Calculated properties

o-HfO2 [Pca21], C at the O position, lowest-energy configuration for each charge state | HSE (remark: the supercell may bias an open shell's anisotropy; it may have changed its form; not checked against measurements) | transition level above the valence band top at -2% biaxial strain in the (001) plane (+1/-1) 2.863 eV
α-GaN, Cu at the Ga position, lowest-energy configuration for each charge state | HSE (remark: a doubtful electronic state; it may have changed its form; not checked against measurements) | transition level above the valence band top at -2% biaxial strain in the (001) plane (0/-1) 1.130 eV